{"formula": "lanthanum orthoantimonate", "sg": "Pbcn, no. 60", "case": "(0 1 0) face, thickness t = 12.9 Å", "xc": "r2SCAN+D3(BJ)", "valence band maximum below the vacuum level [eV]": 5.46}
{"formula": "PZT 50/50", "sg": "Amm2, no. 38", "case": "(0 1 0) face, thickness t = 8.0 Å", "xc": "DFT (PBE)", "CBM depth below vacuum [eV]": 2.56}
{"formula": "MgAg", "sg": "P4/mmm", "case": "Au substituting for Ag, under +1.5% of biaxial strain in the (001) plane, 1 in 16", "xc": "DFT (PBE)", "DOS near E_F (about ±0.4 eV) [states/eV per atom]": 0.320}
{"formula": "4H-SnS2", "sg": "P63mc", "case": "sheet, 4 layers", "expt.": "SnS2 (P-3m1): electron affinity 4.2 eV", "xc": "r2SCAN+rVV10", "CBM depth below vacuum [eV]": 5.37}